DFT results

According to DFT-r2SCAN, NiPd2Fe [P4/mmm, tetragonal] (remark: without LO-TO splitting) has a top optical phonon of 235 cm-1.
According to SevenNet-0 (machine-learned potential), Pb3HgSe2Te2 [R-3m, rhombohedral] (remark: without LO-TO splitting) has a top optical phonon of 128 cm-1.
According to DFT-PBEsol, NbRu5Al4 [P4/mmm] (remark: without LO-TO splitting) has a top optical phonon of 356 cm-1.
At the DFT-r2SCAN level, ScPt2Ga [P4/mmm, tetragonal] (remark: without LO-TO splitting) shows a top optical phonon of 301 cm-1.
At the rVV10 level, CS14 [R-3m, rhombohedral] (under 3 GPa) (remark: without LO-TO splitting) shows a top optical phonon of 1484 cm-1.
According to MACE-MPA-0 (machine-learned potential), Zr3PtNiZnAl3 [P-6, hexagonal] (remark: without LO-TO splitting) has a top optical phonon of 325 cm-1.
At the EAM (force field) level, TaW2Al5 [P4/mmm, tetragonal] (remark: doubtful: it relaxed to a cell whose proportions differ from the given one's by over 8%; without LO-TO splitting) shows a top optical phonon of 286 cm-1.
At the PET-MAD-S 1.6 (machine-learned potential) level, NaCaScF6 [P3, trigonal] (remark: without LO-TO splitting) shows a top optical phonon of 462 cm-1.